Within DFT-r2SCAN, a complex of a K interstitial defect and a S atom occupying an O lattice site in low quartz (O2Si) (remark: S_O–K_i(+2) is lower with its parts further apart; S_O–K_i(+1) is lower with its parts further apart) is found to have a transition level ε(+2/+1) measured from the VBM of -0.20 eV.
A neutral Hg vacancy in HgCdTe2 [R3m] (Hg-rich) was studied in r2SCAN+rVV10, where its E_form equals 1.39 eV.
Within DFT-r2SCAN, a (110) slab of InLa3O6 [Cmc2_1, no. 36] (top layer O, then La) is found to have a calculated band gap at the surface of 3.29 eV.
Within r2SCAN with HSE06 band edges, a Tb atom occupying a Sr lattice site in B6Ba6O18SrZr [R-3, no. 148] (remark: further charges may be stable) is found to have an E_ZPL (hole capture, initial charge 0) of 4.50 eV, a relaxation energy for hole capture in charge state 0 of 1.15 eV, a mean phonon energy of the q → q + 1 hole-capture transition with q = 0 of 82 meV, a Huang–Rhys factor (lower bound) for hole capture in the 0 charge state of 14.0, a classical barrier ΔEb for non-radiative hole capture in the 0 charge state of 2.45 eV and a luminescence peak if a centre of charge 0 captures a hole radiatively of 3.35 eV.